First-principles data

DFT-r2SCAN predicts that an O atom (bonded to 1 In, 1 Ga and 2 Zn; 3.01 Å from the defect) at an O vacancy holding one H (charge -1; as H on metal; the missing O was bonded to 2 In and 2 Zn; nearest metals In at 1.3 Å, In at 1.7 Å, In at 2.8 Å, Zn at 3.8 Å and Ga at 3.8 Å) in non-crystalline In–Ga–Zn oxide with [In]:[Ga]:[Zn] = 3:1:2 (remark: not checked against measurements; a learned potential made the glass; metals trap two of the electrons, and in HSE06 such forms are almost never as stable as charge +1; without the cell's charged background, about 0.2 eV higher per unit of positive charge; with the core hole its sign may differ) has an O 1s XPS binding energy shift (initial-state approximation) referenced to the mean of all O sites in the defect-free film of 0.93 eV and an initial-state oxygen 1s core-electron binding energy minus that of the same atom without the defect of 0.42 eV.
DFT-r2SCAN gives an O atom (bonded to 1 In, 1 Ga and 2 Zn; 3.77 Å from the defect) at an O vacancy holding one H (charge -1; as H on metal; the missing O was bonded to 2 In and 2 Ga; nearest metals Ga at 1.8 Å, Ga at 2.3 Å, In at 2.5 Å, Zn at 3.4 Å and In at 3.5 Å) in a-InGaZnO4 obtained at a quenching rate of 270 K ps⁻¹ (remark: not checked against measurements; a learned potential made the glass; the structure isn't a minimum in HSE06; it may ionize in a larger cell; metals trap two of the electrons, and in HSE06 such forms are almost never as stable as charge +1; includes a lasting rearrangement of the glass; without the cell's charged background, about 0.2 eV higher per unit of positive charge; with the core hole its sign may differ) an O 1s XPS binding energy shift (initial-state approximation) referenced to the mean of all O sites in the defect-free film of 0.31 eV and an initial-state oxygen 1s core-electron binding energy minus that of the same atom without the defect of -0.07 eV.
DFT-r2SCAN predicts that an O atom (bonded to 3 In and 1 Zn; 3.82 Å from the defect) at interstitial H (charge +1; as a hydroxyl; nearest metals Zn at 2.2 Å, Zn at 2.3 Å, In at 2.7 Å, In at 2.7 Å and In at 2.8 Å) in non-crystalline In–Ga–Zn oxide with [In]:[Ga]:[Zn] = 4:1:1 (remark: not checked against measurements; a learned potential made the glass; includes a lasting rearrangement of the glass; without the cell's charged background, about 0.2 eV higher per unit of positive charge; with the core hole its sign may differ) has an O 1s XPS binding energy shift (initial-state approximation) referenced to the mean of all O sites in the defect-free film of 0.38 eV and an initial-state oxygen 1s core-electron binding energy minus that of the same atom without the defect of 0.25 eV.
DFT-r2SCAN predicts that an O atom (bonded to 2 In and 1 Ga; 2.98 Å from the defect) at interstitial H (charge -1; as H on metal; nearest metals Ga at 1.6 Å, Ga at 2.9 Å, Ga at 3.1 Å, In at 3.2 Å and In at 3.2 Å) in non-crystalline In–Ga–Zn oxide with [In]:[Ga]:[Zn] = 1:4:1 (remark: not checked against measurements; a learned potential made the glass; usually not the lowest form at this charge; includes a lasting rearrangement of the glass; without the cell's charged background, about 0.2 eV higher per unit of positive charge; with the core hole its sign may differ) has an O 1s XPS binding energy shift (initial-state approximation) referenced to the mean of all O sites in the defect-free film of -0.29 eV and an initial-state oxygen 1s core-electron binding energy minus that of the same atom without the defect of 0.24 eV.
DFT-r2SCAN gives an O atom (bonded to 2 In and 2 Zn; 2.81 Å from the defect) at interstitial H (charge -1; as H on metal; nearest metals Zn at 1.7 Å, In at 2.0 Å, Zn at 2.5 Å, Ga at 3.1 Å and Zn at 3.1 Å) in non-crystalline In–Ga–Zn oxide with [In]:[Ga]:[Zn] = 1:1:2 (remark: not checked against measurements; a learned potential made the glass; usually not the lowest form at this charge; without the cell's charged background, about 0.2 eV higher per unit of positive charge; with the core hole its sign may differ) an O 1s XPS binding energy shift (initial-state approximation) referenced to the mean of all O sites in the defect-free film of 0.08 eV and an initial-state oxygen 1s core-electron binding energy minus that of the same atom without the defect of -0.11 eV.
DFT-r2SCAN gives an O atom (bonded to 2 In and 2 Zn; 3.52 Å from the defect) at an O vacancy (charge 0; the missing O was bonded to 1 In and 3 Zn; nearest metals In at 1.5 Å, Zn at 1.5 Å, Zn at 2.4 Å, Zn at 2.9 Å and In at 3.5 Å) in non-crystalline In–Ga–Zn oxide with [In]:[Ga]:[Zn] = 5:1:6 (remark: not checked against measurements; a learned potential made the glass; it may ionize in a larger cell; with the core hole its sign may differ) an O 1s XPS binding energy shift (initial-state approximation) referenced to the mean of all O sites in the defect-free film of -0.46 eV and an initial-state oxygen 1s core-electron binding energy minus that of the same atom without the defect of -0.20 eV.
DFT-r2SCAN predicts that an O atom (bonded to 2 In and 2 Ga; 3.73 Å from the defect) at an O vacancy (charge 0; the missing O was bonded to 4 In; nearest metals In at 1.9 Å, In at 2.1 Å, In at 2.2 Å, Ga at 3.3 Å and In at 3.6 Å) in amorphous InGaO_x (In/Ga = 1/2) (remark: not checked against measurements; a learned potential made the glass; with the core hole its sign may differ) has an O 1s XPS binding energy shift (initial-state approximation) referenced to the mean of all O sites in the defect-free film of 0.55 eV and an initial-state oxygen 1s core-electron binding energy minus that of the same atom without the defect of -0.10 eV.
DFT-r2SCAN predicts that an O atom (bonded to 3 Ga; 3.03 Å from the defect) at an O vacancy (charge 0; the missing O was bonded to 3 Ga; nearest metals Ga at 1.4 Å, Ga at 1.7 Å, Ga at 2.1 Å, Ga at 3.5 Å and Ga at 3.5 Å) in non-crystalline In–Ga–Zn oxide with [In]:[Ga]:[Zn] = 1:3:2 (remark: not checked against measurements; a learned potential made the glass; with the core hole its sign may differ) has an O 1s XPS binding energy shift (initial-state approximation) referenced to the mean of all O sites in the defect-free film of -0.55 eV and an initial-state oxygen 1s core-electron binding energy minus that of the same atom without the defect of -0.29 eV.